Relaxed structures from a DFT study of interstitial H near the interface of SiO2 on the polar faces of 4H-SiC (model 3)

They can include metastable forms and reference structures, such as a clean host or a free molecule. Learned potentials proposed many of the starting structures, and made any amorphous part.

A periodic cell (C91H9O62Si119, charge -1), relaxed in r2SCAN:
281
Lattice="11.0972 0 0 -0.4268 11.089 0 -0.2774 0.1456 26.3739" pbc="T T T"
Si -0.098 6.45 0.361
C 4.134 4.501 0.614
C 1.225 5.145 0.632
C 3.269 7.484 0.602
C 8.03 0.791 0.683
C 5.028 1.529 0.71
C 10.131 3.02 0.749
C 7.144 3.771 0.678
C 9.224 5.955 0.684
C 0.352 8.249 0.665
C 5.505 9.649 0.688
C 0.034 0.06 0.757
C 1.955 2.19 0.77
C 6.316 6.719 0.773
C 8.508 8.984 0.829
C 2.415 10.415 0.85
Si 3.714 2.759 1.243
Si 9.774 1.271 1.288
Si 6.738 2.036 1.316
Si 8.862 4.261 1.337
Si 5.857 4.988 1.311
Si 2.855 5.737 1.278
Si 5.009 7.941 1.312
Si 4.185 10.889 1.297
Si 0.725 3.513 1.362
Si 8.046 7.203 1.363
Si 2.012 8.652 1.377
Si 10.236 9.433 1.408
Si 7.175 10.184 1.379
Si 1.624 0.545 1.631
C 9.728 1.28 3.211
C 6.728 2.028 3.206
C 3.722 2.766 3.174
C 0.744 3.508 3.245
C 8.857 4.246 3.224
C 5.86 4.985 3.202
C 2.881 5.735 3.183
C 8.02 7.22 3.241
C 5.008 7.945 3.207
C 7.165 10.166 3.249
C 4.169 10.892 3.21
C -0.1 6.466 3.292
C 2.034 8.669 3.261
C 10.177 9.426 3.283
C 1.611 0.549 3.421
Si 8.444 2.522 3.84
Si 5.436 3.262 3.823
Si 2.452 4.011 3.832
Si 10.578 4.795 3.841
Si 7.583 5.482 3.841
Si 4.575 6.218 3.833
Si 1.557 6.934 3.845
Si 6.302 0.303 3.853
Si 3.341 1.053 3.89
Si 0.31 1.806 3.912
Si 9.764 7.665 3.858
Si 6.728 8.431 3.852
Si 3.733 9.167 3.862
Si 0.764 9.883 3.944
Si 8.885 10.65 3.874
C 8.436 2.515 5.744
C 5.443 3.26 5.728
C 2.462 4.005 5.742
C 7.58 5.48 5.743
C 4.589 6.219 5.736
C 6.301 0.299 5.75
C 3.329 1.049 5.78
C 0.321 1.789 5.795
C 10.57 4.732 5.767
C 1.624 6.958 5.772
C 9.712 7.708 5.781
C 6.72 8.432 5.75
C 3.74 9.178 5.763
C 0.76 9.902 5.824
C 8.869 10.652 5.771
Si 1.609 0.553 6.407
Si 9.713 1.288 6.386
Si 6.725 2.027 6.354
Si 3.74 2.78 6.373
Si 0.752 3.521 6.388
Si 8.871 4.248 6.361
Si 5.869 4.99 6.352
Si 2.885 5.731 6.377
Si -0.094 6.469 6.368
Si 8.014 7.208 6.37
Si 5.014 7.939 6.372
Si 2.041 8.666 6.411
Si 10.14 9.413 6.414
Si 7.158 10.151 6.373
Si 4.171 10.896 6.386
C 6.722 2.022 8.243
C 5.863 4.988 8.246
C 1.606 0.557 8.308
C 9.717 1.283 8.269
C 3.735 2.775 8.261
C 0.764 3.515 8.286
C 8.87 4.251 8.251
C 2.885 5.726 8.277
C -0.089 6.479 8.283
C 8.012 7.205 8.264
C 5.01 7.936 8.269
C 2.036 8.68 8.31
C 10.146 9.425 8.314
C 7.158 10.143 8.268
C 4.163 10.894 8.274
Si 7.157 3.757 8.843
Si 10.99 0.06 8.937
Si 8.009 0.785 8.869
Si 5.005 1.539 8.878
Si 2.041 2.286 8.925
Si 10.147 3.008 8.881
Si 4.153 4.493 8.894
Si 1.179 5.244 8.915
Si 9.302 5.983 8.884
Si 6.309 6.715 8.875
Si 3.306 7.441 8.927
Si 0.329 8.197 8.948
Si 8.445 8.917 8.925
Si 5.445 9.66 8.89
Si 2.457 10.404 8.924
C 8.002 0.773 10.747
C 7.16 3.757 10.712
C 4.994 1.538 10.768
C 2.045 2.291 10.84
C 10.148 2.996 10.767
C 4.145 4.492 10.793
C 1.174 5.245 10.823
C 9.317 5.987 10.777
C 6.316 6.718 10.759
C 3.298 7.437 10.844
C 8.454 8.909 10.847
C 5.442 9.654 10.781
C 2.455 10.41 10.825
C -0.114 0.069 10.855
C 0.335 8.214 10.878
Si 6.721 2.025 11.295
Si 8.879 4.25 11.319
Si 5.874 4.988 11.317
Si 1.606 0.563 11.45
Si 9.666 1.296 11.435
Si 0.739 3.52 11.42
Si 8.023 7.162 11.444
Si 5.022 7.923 11.399
Si 7.154 10.142 11.398
Si 4.17 10.895 11.402
Si 3.76 2.783 11.476
Si 2.87 5.706 11.48
Si -0.087 6.483 11.471
Si 2.048 8.701 11.501
Si 10.149 9.441 11.523
C 6.715 2.004 13.109
C 8.905 4.261 13.145
C 5.856 4.994 13.137
C 1.606 0.596 13.337
C 0.709 3.525 13.305
C 5.028 7.891 13.277
C 7.139 10.118 13.277
C 4.19 10.89 13.29
C 9.612 1.306 13.367
C 2.863 5.684 13.446
C -0.063 6.494 13.397
C 8.027 7.118 13.377
C 2.08 8.729 13.444
C 3.792 2.789 13.463
C 10.154 9.467 13.494
Si 6.322 0.341 13.786
Si 3.36 1.032 13.93
Si 0.239 1.802 13.854
Si 8.284 2.661 13.872
Si 5.647 3.308 13.904
Si 10.513 4.766 13.895
Si 7.536 5.274 13.894
Si 4.63 6.148 13.868
Si 6.74 8.359 13.856
Si 1.649 7.003 14.046
Si 9.715 7.69 14.029
Si 3.854 9.168 13.977
Si 8.777 10.668 14.012
Si 2.388 3.923 14.053
Si 0.806 10 14.081
C 7.165 3.737 15.124
O 6.441 0.558 15.406
O 0.092 1.871 15.469
O 10.211 4.831 15.529
O 4.842 5.955 15.482
H 9.701 7.656 15.513
O 6.704 8.257 15.485
O 3.423 0.853 15.557
O 4.223 9.146 15.615
O 2.049 3.647 15.692
O 1.772 7.201 15.687
O 1.012 10.251 15.731
O 8.455 10.683 15.65
H 7.171 3.731 16.209
Si 1.013 2.655 16.535
Si 5.547 8.745 16.509
Si 7.106 11.105 16.468
Si 2.398 0.175 16.607
Si 10.51 4.887 17.113
Si 4.705 6.045 17.076
Si 1.861 6.76 17.241
O 6.296 9.951 17.297
O 1.704 1.454 17.354
O 7.909 1.201 17.482
O -0.001 3.433 17.528
O 0.586 5.876 17.517
O 3.173 5.874 17.508
O 5.213 7.527 17.522
O 5.501 4.837 17.77
O 2.726 10.537 17.823
O 9.315 5.5 18.025
O 1.827 7.859 18.426
Si 7.604 1.671 18.977
O 7.039 3.184 19.018
Si 5.714 4.096 19.19
O 10.509 7.646 19.44
Si 2.582 10.534 19.437
Si 9.628 6.264 19.452
O 4.462 3.163 19.618
O 6.528 0.689 19.702
Si 0.913 8.219 19.731
O 8.998 1.614 19.799
O 1.156 9.832 19.843
O 3.837 9.625 19.929
O 8.176 6.666 20.018
O 3.058 0.94 20.074
O 5.946 5.239 20.301
O 10.436 5.155 20.334
O 5.892 7.892 20.503
Si 3.839 2.187 20.766
Si 6.757 6.553 20.776
Si 4.786 8.944 21.05
O 1.371 7.626 21.175
Si 6.277 0.615 21.317
Si 9.056 1.698 21.41
O 5.02 1.556 21.681
O 2.909 3.063 21.744
O 9.43 3.194 21.842
Si 10.361 4.51 21.818
O 5.584 10.172 21.764
O 10.119 0.657 22.021
O 7.598 1.258 21.994
O 2.807 5.707 22.095
O 3.828 8.131 22.051
Si 2.479 7.282 22.313
O 7.056 6.344 22.35
O 0.696 4.172 22.459
Si 2.302 4.267 22.636
O 9.618 5.609 22.71
O 8.727 9.646 23.269
Si 8.228 5.986 23.399
Si 9.494 11.062 23.47
O 2.021 7.612 23.86
O -0.131 11.04 24.132
O 2.731 4.185 24.207
O 8.576 7.277 24.266
O 7.794 4.853 24.435
Si 8.019 8.748 24.422
O 9.015 0.842 24.474
O 6.412 8.637 24.508
O 5.295 4.165 24.607
O 7.109 2.417 24.673
O 3.934 9.128 24.704
O 5.944 11.111 24.679
O 4.069 6.417 24.761
Si 3.928 4.834 25.126
Si 3.157 7.738 25.072
Si 7.58 0.991 25.212
Si 6.766 3.876 25.201
H -0.343 6.584 25.243
Si 5.362 9.686 25.211
Si 0.818 0.428 25.582
O 1.336 2.009 25.713
O 8.514 9.424 25.793
O 1.765 10.615 25.794
H 4.756 1.656 25.985
H 9.896 3.197 26.025
H 1.171 4.99 25.969
H 8.584 6.004 26.035
H 0.18 8.758 26.006
H 6.061 6.866 26.052

A periodic cell (C91H9O62Si119, charge -1), relaxed in r2SCAN:
281
Lattice="11.0972 0 0 -0.4268 11.089 0 -0.2774 0.1456 26.3739" pbc="T T T"
C 7.986 0.753 0.568
Si 9.812 1.302 0.639
C 4.134 4.484 0.619
C 3.288 7.467 0.594
C 0.086 0.015 0.741
C 5.029 1.528 0.715
C 10.166 3.132 0.723
C 7.158 3.748 0.671
C 5.511 9.634 0.674
C 1.963 2.186 0.777
C 1.177 5.223 0.769
C 9.305 5.972 0.814
C 6.332 6.706 0.758
C 0.343 8.167 0.807
C 8.537 8.972 0.823
C 2.42 10.41 0.811
Si 6.758 2.005 1.297
Si 3.72 2.744 1.258
Si 5.87 4.97 1.298
Si 2.881 5.733 1.28
Si 5.028 7.936 1.298
Si 7.195 10.184 1.341
Si 4.192 10.882 1.276
Si 0.741 3.506 1.38
Si 8.86 4.254 1.358
Si -0.093 6.454 1.38
Si 8.047 7.208 1.357
Si 2.039 8.658 1.362
Si 10.244 9.453 1.426
Si 1.623 0.539 1.622
C 9.742 1.287 3.237
C 6.748 2.014 3.191
C 3.735 2.76 3.182
C 8.859 4.239 3.242
C 5.875 4.977 3.193
C 2.9 5.727 3.191
C 8.027 7.215 3.242
C 5.024 7.937 3.199
C 7.183 10.163 3.224
C 4.178 10.885 3.198
C 0.764 3.5 3.261
C -0.086 6.459 3.265
C 2.054 8.666 3.257
C 10.189 9.428 3.298
C 1.626 0.542 3.415
Si 6.32 0.295 3.835
Si 8.481 2.481 3.826
Si 5.459 3.247 3.815
Si 2.47 3.997 3.844
Si 7.589 5.473 3.848
Si 4.6 6.212 3.832
Si 6.741 8.44 3.843
Si 3.35 1.044 3.887
Si 0.285 1.78 3.896
Si 10.575 4.732 3.872
Si 1.623 6.945 3.872
Si 9.738 7.703 3.885
Si 3.756 9.167 3.856
Si 0.778 9.89 3.945
Si 8.902 10.697 3.851
C 6.315 0.293 5.74
C 5.457 3.255 5.723
C 2.477 4.001 5.749
C 7.587 5.478 5.747
C 4.6 6.216 5.735
C 6.733 8.43 5.745
C 3.344 1.043 5.779
C 0.342 1.787 5.8
C 8.441 2.518 5.75
C 10.583 4.738 5.77
C 1.624 6.951 5.771
C 9.731 7.693 5.78
C 3.752 9.172 5.759
C 0.774 9.9 5.825
C 8.878 10.639 5.772
Si 1.622 0.556 6.407
Si 9.725 1.284 6.372
Si 6.74 2.023 6.35
Si 3.756 2.772 6.371
Si 0.77 3.507 6.39
Si 8.871 4.239 6.362
Si 5.878 4.982 6.352
Si 2.9 5.721 6.379
Si -0.085 6.463 6.393
Si 8.018 7.202 6.37
Si 5.028 7.936 6.37
Si 2.052 8.671 6.411
Si 10.15 9.418 6.412
Si 7.174 10.15 6.369
Si 4.187 10.894 6.381
C 6.729 2.017 8.242
C 5.872 4.984 8.245
C 1.618 0.552 8.309
C 9.727 1.28 8.265
C 3.745 2.771 8.26
C 0.772 3.514 8.287
C 8.881 4.249 8.252
C 2.894 5.725 8.276
C -0.079 6.476 8.29
C 8.023 7.204 8.261
C 5.021 7.933 8.267
C 2.047 8.674 8.307
C 10.157 9.419 8.312
C 7.166 10.14 8.266
C 4.174 10.89 8.271
Si 7.166 3.751 8.842
Si 10.998 0.059 8.933
Si 8.02 0.782 8.866
Si 5.015 1.535 8.877
Si 2.05 2.282 8.924
Si 10.156 3.002 8.88
Si 4.163 4.488 8.893
Si 1.19 5.239 8.919
Si 9.309 5.979 8.887
Si 6.318 6.712 8.873
Si 3.317 7.439 8.927
Si 0.339 8.197 8.95
Si 8.453 8.917 8.924
Si 5.456 9.658 8.889
Si 2.468 10.402 8.921
C 8.009 0.771 10.745
C 7.167 3.755 10.71
C 5.001 1.535 10.767
C 2.052 2.29 10.838
C 10.155 2.994 10.765
C 4.152 4.49 10.793
C 1.183 5.244 10.824
C 9.325 5.985 10.778
C 6.324 6.716 10.757
C 3.306 7.435 10.843
C 8.462 8.906 10.844
C 5.449 9.651 10.779
C 2.462 10.407 10.821
C -0.107 0.066 10.851
C 0.344 8.211 10.877
Si 6.729 2.022 11.292
Si 8.886 4.248 11.318
Si 5.881 4.986 11.317
Si 1.613 0.561 11.446
Si 9.674 1.294 11.433
Si 0.746 3.517 11.42
Si 8.03 7.161 11.444
Si 5.03 7.922 11.398
Si 7.161 10.14 11.395
Si 4.177 10.892 11.398
Si 3.767 2.78 11.475
Si 2.878 5.704 11.482
Si -0.08 6.481 11.472
Si 2.057 8.699 11.5
Si 10.155 9.44 11.521
C 6.721 2.004 13.105
C 8.91 4.26 13.144
C 5.861 4.993 13.136
C 1.611 0.594 13.334
C 0.715 3.524 13.304
C 5.034 7.89 13.275
C 7.145 10.116 13.273
C 4.194 10.889 13.285
C 9.618 1.305 13.363
C 2.869 5.684 13.448
C -0.058 6.493 13.397
C 8.032 7.116 13.377
C 2.086 8.728 13.441
C 3.797 2.787 13.463
C 10.158 9.466 13.49
Si 6.327 0.339 13.779
Si 3.365 1.029 13.929
Si 0.244 1.801 13.851
Si 8.289 2.66 13.87
Si 5.653 3.307 13.902
Si 10.518 4.765 13.896
Si 7.542 5.272 13.893
Si 4.637 6.149 13.869
Si 6.745 8.359 13.856
Si 1.654 7.003 14.046
Si 9.72 7.689 14.028
Si 3.859 9.169 13.973
Si 8.782 10.668 14.008
Si 2.394 3.922 14.053
Si 0.808 9.999 14.075
C 7.169 3.735 15.122
O 6.439 0.556 15.398
O 0.094 1.873 15.466
O 10.212 4.831 15.529
O 4.851 5.96 15.483
H 9.707 7.657 15.512
O 6.708 8.261 15.484
O 3.423 0.844 15.554
O 4.228 9.152 15.61
O 8.458 10.688 15.646
O 2.053 3.646 15.691
O 1.77 7.206 15.687
O 1.005 10.249 15.724
H 7.176 3.729 16.208
Si 1.014 2.655 16.532
Si 5.552 8.756 16.506
Si 7.108 11.115 16.46
Si 2.393 0.17 16.602
Si 10.509 4.885 17.114
Si 4.705 6.059 17.077
Si 1.859 6.762 17.24
O 1.705 1.452 17.348
O 6.304 9.96 17.293
O 7.903 1.228 17.454
O 0.002 3.433 17.527
O 0.586 5.875 17.514
O 3.173 5.879 17.501
O 5.208 7.543 17.521
O 5.503 4.863 17.786
O 2.704 10.519 17.819
O 9.315 5.496 18.028
O 1.823 7.855 18.431
Si 7.594 1.69 18.951
O 7.022 3.2 19.011
Si 5.701 4.112 19.2
Si 2.562 10.534 19.433
Si 9.615 6.258 19.459
O 10.508 7.632 19.451
O 4.439 3.182 19.612
O 6.508 0.697 19.651
Si 0.912 8.203 19.741
O 8.996 1.644 19.759
O 3.832 9.651 19.933
O 1.15 9.816 19.86
O 3.012 0.955 20.036
O 8.161 6.668 20.014
O 5.942 5.239 20.329
O 10.404 5.146 20.351
O 5.877 7.896 20.49
Si 3.8 2.191 20.739
Si 6.747 6.566 20.783
Si 4.788 8.963 21.044
O 1.382 7.594 21.177
Si 6.254 0.64 21.267
Si 9.044 1.685 21.373
O 4.969 1.535 21.643
O 2.869 3.055 21.729
O 5.613 10.191 21.731
Si 10.357 4.508 21.838
O 10.018 0.53 21.931
O 7.54 1.374 21.905
O 9.518 3.134 21.867
O 3.826 8.151 22.047
O 2.868 5.693 22.083
Si 2.503 7.261 22.305
O 7.052 6.396 22.363
O 0.705 4.25 22.48
Si 2.311 4.273 22.633
O 9.58 5.588 22.733
O 9.064 9.319 23.223
Si 8.19 5.971 23.424
Si 9.45 10.891 23.364
O 2.039 7.538 23.865
O 8.554 0.29 24.126
O -0.241 11.152 24.117
O 2.724 4.17 24.206
O 7.747 4.829 24.429
O 8.503 7.177 24.415
Si 8.135 8.722 24.43
O 6.524 8.841 24.471
O 7.242 2.412 24.6
O 5.276 4.035 24.636
O 6.03 0.146 24.689
O 3.97 9.035 24.673
O 4.112 6.355 24.764
Si 7.432 0.913 25.097
Si 3.936 4.775 25.129
Si 3.187 7.671 25.068
Si 6.778 3.816 25.193
Si 5.331 9.718 25.187
H 9.677 1.561 25.51
Si 0.816 0.403 25.56
O 1.368 1.978 25.728
O 1.759 10.562 25.745
O 8.678 9.341 25.81
H 4.738 1.655 25.991
H 9.979 3.557 26.037
H 0.843 5.344 26.044
H 6.087 6.858 26.036
H 9.052 6.117 26.099
H 0.048 8.331 26.084

A periodic cell (C91H9O62Si119, charge +1), relaxed in r2SCAN:
281
Lattice="11.0972 0 0 -0.4268 11.089 0 -0.2774 0.1456 26.3739" pbc="T T T"
C 4.12 4.491 0.595
C 3.281 7.477 0.571
C 0.012 0.024 0.7
C 8.026 0.791 0.65
C 5.023 1.525 0.69
C 1.951 2.175 0.742
C 10.13 3.009 0.714
C 7.132 3.762 0.664
C 1.157 5.214 0.732
C 6.316 6.711 0.74
C 5.506 9.65 0.665
C 9.305 5.96 0.776
C 0.34 8.162 0.791
C 2.414 10.402 0.824
C 8.524 8.983 0.861
Si 3.712 2.751 1.233
Si 9.764 1.271 1.272
Si 6.726 2.033 1.307
Si 0.725 3.496 1.33
Si 8.847 4.236 1.315
Si 5.845 4.979 1.296
Si 2.867 5.733 1.259
Si 8.03 7.177 1.332
Si 5.012 7.937 1.29
Si 4.183 10.889 1.283
Si -0.098 6.441 1.367
Si 2.041 8.647 1.367
Si 7.156 10.198 1.367
Si 10.268 9.424 1.462
Si 1.621 0.532 1.601
C 9.729 1.271 3.186
C 6.726 2.019 3.188
C 3.719 2.757 3.155
C 0.746 3.494 3.218
C 8.855 4.233 3.204
C 5.858 4.978 3.182
C 2.885 5.727 3.167
C -0.096 6.453 3.244
C 8.019 7.216 3.212
C 5.011 7.939 3.183
C 2.042 8.661 3.25
C 7.167 10.161 3.228
C 4.167 10.885 3.189
C 10.179 9.42 3.299
C 1.607 0.535 3.388
Si 6.298 0.298 3.847
Si 8.437 2.507 3.833
Si 5.434 3.254 3.816
Si 2.458 3.999 3.825
Si 7.575 5.469 3.832
Si 4.583 6.212 3.827
Si 6.722 8.427 3.843
Si 3.34 1.045 3.879
Si 0.311 1.79 3.902
Si 10.566 4.73 3.859
Si 1.613 6.938 3.87
Si 9.727 7.682 3.886
Si 3.745 9.164 3.858
Si 8.877 10.653 3.877
Si 0.778 9.881 3.952
C 6.301 0.29 5.733
C 8.438 2.508 5.727
C 5.442 3.252 5.711
C 2.462 3.997 5.725
C 10.573 4.735 5.748
C 7.578 5.473 5.724
C 4.587 6.213 5.72
C 6.723 8.424 5.732
C 3.741 9.169 5.749
C 3.327 1.041 5.761
C 0.321 1.783 5.777
C 1.612 6.947 5.758
C 9.72 7.689 5.766
C 0.763 9.897 5.815
C 8.869 10.644 5.76
Si 6.724 2.019 6.35
Si 5.866 4.981 6.348
Si 1.611 0.55 6.408
Si 9.714 1.282 6.386
Si 3.741 2.77 6.368
Si 0.759 3.51 6.386
Si 8.864 4.24 6.357
Si 2.889 5.717 6.376
Si -0.094 6.459 6.392
Si 8.007 7.196 6.37
Si 5.015 7.932 6.371
Si 2.044 8.664 6.413
Si 10.144 9.411 6.416
Si 7.156 10.145 6.372
Si 4.171 10.89 6.382
C 6.722 2.015 8.228
C 3.734 2.769 8.246
C 8.872 4.245 8.235
C 5.864 4.982 8.231
C 8.014 7.199 8.249
C 1.606 0.551 8.296
C 9.717 1.277 8.256
C 0.762 3.51 8.271
C 2.884 5.72 8.263
C -0.089 6.471 8.277
C 5.011 7.93 8.256
C 2.037 8.671 8.297
C 10.145 9.416 8.3
C 7.157 10.137 8.255
C 4.163 10.888 8.26
Si 7.156 3.75 8.838
Si 10.989 0.055 8.935
Si 8.009 0.779 8.865
Si 5.004 1.534 8.874
Si 2.041 2.28 8.922
Si 10.147 3.001 8.879
Si 4.154 4.486 8.89
Si 1.182 5.236 8.916
Si 9.3 5.976 8.885
Si 6.308 6.708 8.872
Si 3.308 7.435 8.926
Si 0.33 8.192 8.95
Si 8.443 8.912 8.924
Si 5.445 9.654 8.887
Si 2.458 10.399 8.92
C 8.002 0.768 10.735
C 7.16 3.753 10.7
C 6.317 6.713 10.748
C -0.115 0.063 10.842
C 4.994 1.533 10.755
C 2.044 2.287 10.828
C 10.147 2.991 10.755
C 4.145 4.488 10.781
C 1.176 5.24 10.814
C 9.316 5.981 10.768
C 3.298 7.431 10.833
C 8.454 8.903 10.835
C 5.442 9.648 10.769
C 2.454 10.405 10.811
C 0.335 8.208 10.867
Si 6.721 2.02 11.288
Si 8.879 4.245 11.317
Si 5.873 4.984 11.314
Si 1.605 0.558 11.445
Si 9.666 1.291 11.432
Si 0.739 3.515 11.418
Si 8.022 7.157 11.443
Si 5.022 7.918 11.397
Si 7.153 10.136 11.392
Si 4.17 10.89 11.395
Si 3.76 2.778 11.472
Si 2.872 5.701 11.48
Si -0.087 6.477 11.469
Si 2.049 8.696 11.497
Si 10.148 9.436 11.521
C 6.715 2.001 13.097
C 8.905 4.257 13.138
C 5.855 4.99 13.13
C 1.605 0.592 13.327
C 0.709 3.522 13.297
C 5.027 7.886 13.27
C 7.139 10.113 13.265
C 4.188 10.887 13.276
C 9.613 1.302 13.357
C 2.865 5.68 13.44
C -0.063 6.49 13.388
C 8.026 7.114 13.371
C 2.08 8.725 13.432
C 3.791 2.785 13.45
C 10.154 9.463 13.483
Si 6.321 0.336 13.774
Si 0.238 1.799 13.85
Si 3.36 1.029 13.921
Si 8.283 2.657 13.867
Si 5.647 3.304 13.897
Si 10.513 4.763 13.892
Si 7.535 5.269 13.89
Si 4.632 6.144 13.871
Si 6.739 8.357 13.853
Si 2.388 3.918 14.048
Si 1.65 7 14.04
Si 9.715 7.687 14.024
Si 3.852 9.166 13.968
Si 8.777 10.664 14.004
Si 0.806 9.996 14.074
C 7.163 3.732 15.116
O 6.438 0.555 15.391
O 3.424 0.852 15.544
O 0.09 1.872 15.463
O 10.213 4.832 15.525
O 4.854 5.945 15.485
H 9.702 7.654 15.507
O 6.698 8.261 15.479
O 4.218 9.153 15.602
O 8.454 10.682 15.639
O 2.051 3.643 15.683
O 1.771 7.199 15.678
O 1.016 10.247 15.721
H 7.168 3.726 16.202
Si 1.016 2.652 16.529
Si 5.54 8.756 16.501
Si 7.103 11.105 16.452
Si 2.401 0.173 16.596
Si 10.516 4.887 17.109
Si 4.704 6.058 17.08
Si 1.864 6.76 17.232
O 1.706 1.449 17.346
O 6.293 9.96 17.29
O 7.9 1.213 17.455
O 0.01 3.437 17.525
O 0.58 5.889 17.519
O 3.171 5.867 17.497
O 5.193 7.547 17.517
O 5.516 4.888 17.822
O 2.734 10.539 17.814
O 9.322 5.489 18.034
O 1.842 7.864 18.418
Si 7.594 1.677 18.945
O 7.03 3.186 19.019
Si 5.727 4.12 19.221
Si 9.635 6.289 19.435
O 10.516 7.668 19.422
Si 2.587 10.545 19.423
O 6.54 0.681 19.691
O 4.468 3.197 19.652
Si 0.921 8.232 19.71
O 8.994 1.633 19.766
O 1.164 9.842 19.841
O 3.838 9.634 19.929
O 8.187 6.705 20.004
O 3.075 0.949 20.068
O 6.007 5.223 20.375
O 10.423 5.21 20.377
O 5.886 7.889 20.489
Si 3.855 2.186 20.77
Si 6.783 6.58 20.773
Si 4.781 8.94 21.035
O 1.365 7.633 21.166
Si 6.286 0.598 21.299
Si 9.038 1.739 21.364
O 5.043 1.549 21.679
O 2.922 3.034 21.777
O 9.368 3.234 21.826
Si 10.352 4.515 21.825
O 5.593 10.157 21.766
O 10.159 0.75 21.987
O 7.625 1.214 21.991
O 3.832 8.114 22.044
O 2.787 5.688 22.084
Si 2.478 7.269 22.282
O 0.682 4.126 22.446
O 7.133 6.471 22.365
Si 2.287 4.247 22.622
O 9.652 5.566 22.821
O 8.802 9.65 23.181
Si 8.255 6.024 23.425
Si 9.531 11.099 23.379
O 2.033 7.582 23.853
O -0.121 11.026 24.095
O 2.69 4.194 24.211
O 8.684 7.315 24.309
Si 8.061 8.758 24.286
O 9.018 0.707 24.501
O 7.699 5 24.512
O 6.491 8.714 24.522
O 7.269 2.489 24.622
O 5.261 4.06 24.611
O 4.109 6.387 24.748
O 3.978 9.097 24.669
O 5.906 11.172 24.665
Si 3.188 7.71 25.035
Si 3.916 4.804 25.1
Si 7.568 1.029 25.176
Si 6.756 3.893 25.188
Si 5.363 9.724 25.189
Si 0.86 0.4 25.535
O 1.363 1.973 25.687
O 8.593 9.439 25.76
H 9.126 10.278 25.773
O 1.763 10.544 25.765
H 4.744 1.657 25.965
H 9.886 3.182 25.989
H 0.824 5.355 26.007
H 6.054 6.847 26.019
H 9.068 6.108 26.062
H 0.058 8.327 26.067
